Crystal, System, Method, Remark, Result
F on O's site in amorphous In-Ga-Zn oxide (In:Ga:Zn = 3:1:1), mean over sites, HSE06 (relaxed in HSE06) + transition-state theory with r2SCAN prefactors, a learned potential made the glass; not checked against measurements; a lower hop is often missed; one hop doesn't show how mobile it is, "log₁₀ of the minimum-barrier F site-to-site hop rate (per s), charge +1, at 100 °C -6.5; log₁₀ of the minimum-barrier F site-to-site hop rate (per s), charge +1, at 250 °C -1.0; log₁₀ of the minimum-barrier F site-to-site hop rate (per s), charge +1, at 400 °C 2.1"
amorphous indium gallium magnesium oxide (In:Ga:Mg = 1:1:1 in atomic ratio) with interstitial hydrogen, site-averaged, HISS + transition-state theory with r2SCAN prefactors, a learned potential made the glass; not checked against measurements; in r2SCAN it would probably ionise first at some sites, "common logarithm of the jump frequency in s⁻¹ for the lowest-barrier H migration step among metal cations, charge state -1, at 100 °C 0.8; common logarithm of the jump frequency in s⁻¹ for the lowest-barrier H migration step among metal cations, charge state -1, at 250 °C 4.3; common logarithm of the jump frequency in s⁻¹ for the lowest-barrier H migration step among metal cations, charge state -1, at 400 °C 6.3"
interstitial N2 in a-InGaZnO with In:Ga:Zn = 1:1:2, mean over near-void sites, DD-PBE0 + transition-state theory with r2SCAN prefactors, a learned potential made the glass; not checked against measurements; a lower hop is often missed; one hop doesn't show how mobile it is, "common logarithm of the N2 jump rate over the lowest barrier, per second, 100 °C, charge state 0 -14.0; common logarithm of the N2 jump rate over the lowest barrier, per second, 250 °C, charge state 0 -6.4; common logarithm of the N2 jump rate over the lowest barrier, per second, 400 °C, charge state 0 -2.1"
an interstitial N2 molecule in amorphous In-Ga-Zn oxide (In:Ga:Zn = 10:1:1), mean over sites beside voids, HSE06 + transition-state theory with r2SCAN prefactors, a learned potential made the glass; not checked against measurements; a lower hop is often missed; one hop doesn't show how mobile it is, "common logarithm of the N2 jump rate over the lowest barrier, per second, 100 °C, charge state 0 -5.2; common logarithm of the N2 jump rate over the lowest barrier, per second, 250 °C, charge state 0 -0.1; common logarithm of the N2 jump rate over the lowest barrier, per second, 400 °C, charge state 0 2.7"
amorphous indium hafnium zinc oxide (In:Hf:Zn = 3:1:2 in atomic ratio) with interstitial hydrogen, site-averaged, HISS + transition-state theory with r2SCAN prefactors, a learned potential made the glass; not checked against measurements; in r2SCAN it would probably ionise first at some sites, "common logarithm of the jump frequency in s⁻¹ for the lowest-barrier H migration step among metal cations, charge state -1, at 100 °C -0.3; common logarithm of the jump frequency in s⁻¹ for the lowest-barrier H migration step among metal cations, charge state -1, at 250 °C 3.5; common logarithm of the jump frequency in s⁻¹ for the lowest-barrier H migration step among metal cations, charge state -1, at 400 °C 5.6"
amorphous indium tungsten zinc oxide (In:W:Zn = 3:1:2 in atomic ratio) with interstitial hydrogen, site-averaged, HSE06 (relaxed in HSE06) + transition-state theory with r2SCAN prefactors, a learned potential made the glass; not checked against measurements; in r2SCAN it would probably ionise first at some sites, "common logarithm of the jump frequency in s⁻¹ for the lowest-barrier H migration step among metal cations, charge state -1, at 100 °C 1.1; common logarithm of the jump frequency in s⁻¹ for the lowest-barrier H migration step among metal cations, charge state -1, at 250 °C 4.5; common logarithm of the jump frequency in s⁻¹ for the lowest-barrier H migration step among metal cations, charge state -1, at 400 °C 6.4"
"oxygen vacancy containing a single hydrogen atom, low-density amorphous InGaZnO4, 5.24 g/cc", site-averaged, HSE06 (relaxed in HSE06) + transition-state theory with r2SCAN prefactors, a learned potential made the glass; not checked against measurements, "log10(rate/s⁻¹) at T = 100 °C, hydroxyl formation from H bound to metal, lowest-barrier hop, defect charge +1 -3.0; log10(rate/s⁻¹) at T = 250 °C, hydroxyl formation from H bound to metal, lowest-barrier hop, defect charge +1 1.6"
H_i in a-In-W-O (In:W = 14:1), site-averaged, HSE06 + transition-state theory with r2SCAN prefactors, a learned potential made the glass; not checked against measurements; in r2SCAN it would probably ionise first at most sites, "common logarithm of the jump frequency in s⁻¹ for the lowest-barrier H migration step among metal cations, charge state -1, at 100 °C 0.7; common logarithm of the jump frequency in s⁻¹ for the lowest-barrier H migration step among metal cations, charge state -1, at 250 °C 4.3; common logarithm of the jump frequency in s⁻¹ for the lowest-barrier H migration step among metal cations, charge state -1, at 400 °C 6.2"